RPBE//rev-vdW-DF2 gives the bond scission of adsorbed BF₃ that gives BF₂* and F* on tungsten (110) (remark: not checked against measurements) a reaction energy with each species adsorbed separately of 0.09 eV.
rev-vdW-DF2//r2SCAN+rVV10 predicts that the reaction OH* + PhSH → SPh* + H2O (PhSH = benzenethiol) on methylated amorphous SiO₂ with 2.8 Si-CH₃/nm² and 1.4 OH/nm² (model of SiOCH) (surface cell area 1.45 nm²) (remark: not checked against measurements; one patch of a glass that a learned potential made; the slab may have a lower form) has a final-state energy with products adsorbed, relative to reactants at infinite separation of 0.15 eV, an overall reaction energy, separated reactants to separated products of 0.48 eV, a net reaction energy with reactants and products at infinite separation and the surface annealed of 0.27 eV and an E_des of the gaseous product of 0.32 eV.
HSE06-D3(BJ)//r2SCAN+rVV10 predicts that the reaction O-H* + SiH2Cl2 → O-SiH2Cl* + HCl (first ligand exchange) on OH-covered wurtzite ZnO(0001) with 5.6 bridging OH groups per nm² (1.08 nm² supercell) (remark: not checked against measurements; the polar slab has an unscreened field) has an overall reaction energy at the best site found, separated reactants to separated products of -0.84 eV.
optB88-vdW//r2SCAN+rVV10 gives the reaction RuCp2 → C10H9Ru* + H* (by C-H scission; RuCp2 = bis(cyclopentadienyl)ruthenium) at a full inhibitor layer of 3-hexyne (bound by hexyne → C6H9* + ½ H2; 3.2 per nm²) on Ru (0001), bare (surface cell area 1.57 nm²) (remark: not checked against measurements; the inhibitors move aside, over an unknown barrier) a final-state energy with products adsorbed, relative to reactants at infinite separation of 1.60 eV.